First-principles data

Crystal  Space group  Case  Method  Result  experiment
ZnCdGe2P3As  P1  -  MACE-MPA-0 (machine-learned potential)  shear modulus (Hill average) 26.34 GPa; Young's modulus (Hill average) 69.97 GPa; Poisson's ratio (Hill average) 0.328; longitudinal speed of sound in a polycrystal 4.777 km/s; transverse speed of sound in a polycrystal 2.415 km/s; elastic Debye temperature 285.3 K  -
Ta3NbW2C3  P3m1  -  MACE-MPA-0 (machine-learned potential)  shear modulus (Hill average) 116.2 GPa; Young's modulus (Hill average) 307.5 GPa; elastic constant C11 471.3 GPa; elastic constant C12 183.5 GPa; elastic constant C13 195.9 GPa; elastic constant C33 517.7 GPa  -
Fe2Ni5Pd5  Pmm2  Pmm2 ordering, 67% unlike pairs  EAM (force field)  shear modulus (Hill average) 49.63 GPa; Young's modulus (Hill average) 134.7 GPa; energy relative to the Pmmm order with 67% unlike pairs 0.229 meV/atom; Poisson's ratio (Hill average) 0.357; longitudinal speed of sound in a polycrystal 4.706 km/s; transverse speed of sound in a polycrystal 2.220 km/s  -
Cd2ScBiO6  R3  -  SevenNet-0 (machine-learned potential)  shear modulus (Hill average) 52.37 GPa; Young's modulus (Hill average) 138.8 GPa; elastic constant C11 225.9 GPa; elastic constant C12 121.1 GPa; elastic constant C13 92.29 GPa; elastic constant C33 157.6 GPa  -
Cr4Mg  I4/m  -  PET-OMat-S (machine-learned potential)  shear modulus (Hill average) 44.28 GPa; Young's modulus (Hill average) 120.9 GPa; elastic constant C11 199.1 GPa; elastic constant C12 129.6 GPa; elastic constant C13 96.78 GPa; elastic constant C33 307.7 GPa  -
Gd2O3  P6_3/mmc  -  DFT-PBEsol  shear modulus (Hill average) 53.13 GPa; Young's modulus (Hill average) 141.0 GPa; elastic constant C11 229.8 GPa; elastic constant C12 139.4 GPa; elastic constant C13 82.80 GPa; elastic constant C33 181.3 GPa  Gd2O3 (monoclinic, C2/m): shear modulus 58 GPa (polycrystal, 293 K, zero porosity, read from graph); Gd2O3 (phase not stated): Young's modulus 124 GPa (ceramic, containing about 2% Tb, sintered at 1500 C)
Cs2CaZn2S4  C2/m  cell parameters taken from Cs2CaCd2S4  DFT-r2SCAN  shear modulus (Hill average) 12.91 GPa; Young's modulus (Hill average) 31.49 GPa; Poisson's ratio (Hill average) 0.219; longitudinal speed of sound in a polycrystal 3.177 km/s; transverse speed of sound in a polycrystal 1.905 km/s  -
Rb3ClBr2  P-3m1  -  MACE-MPA-0+D3(BJ) (machine-learned potential)  shear modulus (Hill average) 6.66 GPa; Young's modulus (Hill average) 17.29 GPa; elastic constant C11 22.60 GPa; elastic constant C12 7.66 GPa; elastic constant C13 11.89 GPa; elastic constant C33 20.74 GPa  -